First-principles data

CCSD(T)//ωB97X-D3(BJ) run on the gas-phase protolysis Si(CH3)3(N(CH3)2) + HI → SiI(CH3)3 + HN(CH3)2 finished: reaction enthalpy at 298 K = -38.9 kJ/mol
DD-PBE0 on HSE06 geometries run on bixbyite indium(III) oxide (No. 206), complex formed by an oxygen self-interstitial and a silicon-on-indium substitution (Oᵢ–Si_In), charge 0, spin 1/2, on the In site with 6 O at a mean 2.19 Å, about C1 symmetry, nucleus: In with 7 O at 2.09 to 2.47 Å, 2.09 Å from the atom with the most spin (remark: this charge is never the stable one; the isotropic part lacks core polarization) finished: isotropic ¹¹⁵In hyperfine coupling a = -82.3 MHz, axial ¹¹⁵In hyperfine coupling b (A∥ = a + 2b) = -1.68 MHz
r2SCAN-D4//ωB97X-D3(BJ) run on gas-phase reaction e + TiCl₄(CO) → TiCl₃(CO) + Cl⁺ + 2e (remark: not checked against measurements) finished: thermochemical threshold energy at 0 K = 16.57 eV
LDA + Landauer transport run on B20 CoSi(001) / 7 atomic planes of N-terminated rock-salt TiN(111) / B20 CoSi(001) junction, layers named in order from the bottom, domain matching 5:12:5 in surface cells, strain within 2.4%, close-packed rows offset in azimuth by 7° then 7° relative to the preceding layer (remark: the same calculation in r2SCAN missed its lab check on sharp joins of pure metals; an idealized interface; may not be converged; sensitive to the cell, as the crystal has few channels; its magnetic state is unsure) finished: specific resistance = 31.7 fΩ m², mean electron reflection probability = 70.6 %, Landauer conductance per area = 0.02227 ×10¹⁵ S/m²
rev-vdW-DF2 run on an adlayer of CH3O on Si-terminated NbSi2(10-12), 1.53 nm² cell (remark: not checked against measurements; the surface itself rearranges) finished: mean formation energy per adsorbate (7.8 per nm², against CH4(g), H2O(g) and H2(g)) = -0.02 eV, mean formation energy per adsorbate (8.5 per nm², against CH4(g), H2O(g) and H2(g)) = 0.05 eV, mean formation energy per adsorbate (9.1 per nm², against CH4(g), H2O(g) and H2(g)) = 0.14 eV, mean formation energy per adsorbate (11.7 per nm², against CH4(g), H2O(g) and H2(g)) = 0.48 eV
LAK + Landauer transport run on Σ33 (225)[1-10] symmetric tilt grain boundary in fcc Cu (remark: the same calculation in r2SCAN missed its lab check; may include another fault beside the boundary; a lower structure may exist; may depend on the cell's size; the boundary changed form in its last relaxation) finished: specific resistance = 0.105 fΩ m², mean electron reflection probability = 10.6 %, Landauer conductance per area = 1.010 ×10¹⁵ S/m²
rev-vdW-DF2 run on splitting of surface-bound ScCl₃ into surface-bound ScCl₂ and Cl on the Al/Sc-terminated (111) face of Al₃Sc already carrying 16.4 adsorbed aluminum atoms per square nanometer, periodic surface cell of 1.16 square nanometres (remark: this method missed its lab check on clean surfaces' barriers; the surface itself rearranges; the barrier may be too high, as the path starts above the reactants' lowest state; the layer rearranges into a lower form than its reference) finished: activation barrier from the adsorbed reactant = 1.08 eV
ωB97M-V//ωB97X-D3(BJ) run on gas-phase dissociation Mo(EtCp)2⁺ → Mo(EtCp) + EtCp⁺ (remark: not checked against measurements; a ground state's spin is unsure) finished: dissociation energy at 0 K = 7.83 eV